Lu2TeO6 in P4_2/mnm, no. 136; Boltzmann equation in r2SCAN; share of the lattice thermal conductivity that is tunnelling between modes at 300 K by the Boltzmann equation in r2SCAN: 2.00 %; mean width of the phonons, as a share of their frequency, at 300 K by the Boltzmann equation in r2SCAN: 1.30 %; mean lattice thermal conductivity at 300 K by the Boltzmann equation in r2SCAN: 14.10 W/(m K)
ZnBe2Te3 in Cc, no. 9; Boltzmann equation in r2SCAN; share of the lattice thermal conductivity that is tunnelling between modes at 300 K by the Boltzmann equation in r2SCAN: 0.58 %; ratio of the lattice thermal conductivity in r2SCAN at 300 K in the best direction to that in the worst: 1.16; lattice thermal conductivity in r2SCAN at 300 K in the worst direction: 16.06 W/(m K); mean width of the phonons, as a share of their frequency, in r2SCAN at 300 K: 0.5 %; mean lattice thermal conductivity at 300 K by the Boltzmann equation in r2SCAN: 17.47 W/(m K)
NaLuTe2 in R-3m; Boltzmann equation in r2SCAN+rVV10; share of the lattice thermal conductivity that is tunnelling between modes at 300 K by the Boltzmann equation in r2SCAN: 3.48 %; ratio of the best direction's lattice thermal conductivity to the worst's at 300 K by the Boltzmann equation in r2SCAN: 2.15; lattice thermal conductivity in its worst direction at 300 K by the Boltzmann equation in r2SCAN: 1.33 W/(m K); mean width of the phonons, as a share of their frequency, at 300 K by the Boltzmann equation in r2SCAN: 2.24 %; mean lattice thermal conductivity at 300 K by the Boltzmann equation in r2SCAN: 2.35 W/(m K)
RhTiSbO6 in P312, no. 149; Boltzmann equation in r2SCAN; share of the lattice thermal conductivity that is tunnelling between modes at 300 K by the Boltzmann equation in r2SCAN: 0.73 %; ratio of the best direction's lattice thermal conductivity to the worst's at 300 K by the Boltzmann equation in r2SCAN: 1.40; lattice thermal conductivity in its worst direction at 300 K by the Boltzmann equation in r2SCAN: 25.08 W/(m K); mean width of the phonons, as a share of their frequency, at 300 K by the Boltzmann equation in r2SCAN: 0.82 %; mean lattice thermal conductivity in r2SCAN at 300 K: 28.42 W/(m K)
Sr4GeAs4 in P-43n, no. 218; Boltzmann equation in r2SCAN+rVV10; share of the lattice thermal conductivity that is tunnelling between modes at 300 K by the Boltzmann equation in r2SCAN: 22.13 %; ratio of the best direction's lattice thermal conductivity to the worst's at 300 K by the Boltzmann equation in r2SCAN: 1.00; lattice thermal conductivity in its worst direction at 300 K by the Boltzmann equation in r2SCAN: 1.89 W/(m K); mean width of the phonons, as a share of their frequency, at 300 K by the Boltzmann equation in r2SCAN: 1.52 %; mean lattice thermal conductivity in r2SCAN with dispersion forces at 300 K: 1.89 W/(m K)
Ca3Al2P4 in C2/c, no. 15; Boltzmann equation in r2SCAN; share of the lattice thermal conductivity that is tunnelling between modes at 300 K by the Boltzmann equation in r2SCAN: 13.07 %; ratio of the best direction's lattice thermal conductivity to the worst's at 300 K by the Boltzmann equation in r2SCAN: 1.32; lattice thermal conductivity in its worst direction at 300 K by the Boltzmann equation in r2SCAN: 2.21 W/(m K); mean width of the phonons, as a share of their frequency, at 300 K by the Boltzmann equation in r2SCAN: 1.97 %; mean lattice thermal conductivity in r2SCAN at 300 K: 2.55 W/(m K)
Gd2SeI2 in R-3m; Boltzmann equation in r2SCAN+rVV10; share of the lattice thermal conductivity that is tunnelling between modes at 300 K by the Boltzmann equation in r2SCAN: 1.23 %; mean width of the phonons, as a share of their frequency, at 300 K by the Boltzmann equation in r2SCAN: 0.76 %
CaO3 in Aea2; Boltzmann equation in r2SCAN; share of the lattice thermal conductivity that is tunnelling between modes at 300 K by the Boltzmann equation in r2SCAN: 13.32 %; ratio of the best direction's lattice thermal conductivity to the worst's at 300 K by the Boltzmann equation in r2SCAN: 1.12; lattice thermal conductivity in its worst direction at 300 K by the Boltzmann equation in r2SCAN: 2.80 W/(m K); mean width of the phonons, as a share of their frequency, at 300 K by the Boltzmann equation in r2SCAN: 5.59 %; mean lattice thermal conductivity at 300 K by the Boltzmann equation in r2SCAN: 3.00 W/(m K); mean lattice thermal conductivity in r2SCAN at 300 K in grains of 20 nm: 2.06 W/(m K)